Calculated properties

bcc Sc by rVV10 => density of states within about 0.2 eV of the Fermi level 2.564 states/eV per atom, mean Fermi velocity 2.282 10⁵ m/s
hexagonal SnMoS₄ (space group P6̄m2), +4.5% uniaxial strain along [0001] by PBE+D3(BJ) => energy relative to the unstrained cell 4.346 meV/atom, uniaxial stress, positive in tension 1.544 GPa
bcc Ag by GFN1-xTB (tight binding) => energy relative to the hcp structure 34.08 meV/atom
ZrHfSiO6 (space group P2), +1.5% uniaxial strain along [010] by LDA (remark: doubtful) => hole mass (harmonic mean over directions) 2.286 m_e
rhombohedral PbSnCTe (space group R3m) by rev-vdW-DF2 => density of states within about 0.2 eV of the Fermi level 0.330 states/eV per atom
NaTlZn2F6 (space group Pmm2), at 2.5 GPa by GGA-PBE (remark: doubtful) => hole mass (harmonic mean over directions) 1.579 m_e
trigonal SnC₉Si₆ (space group P3m1) by GFN1-xTB (tight binding) => density of states within about 0.4 eV of the Fermi level 0.141 states/eV per atom
TiPtS4 (space group P2/m) by GGA-PBE (remark: doubtful: the gap is so narrow that the bands may be inverted) => hole mass (harmonic mean over directions) 0.416 m_e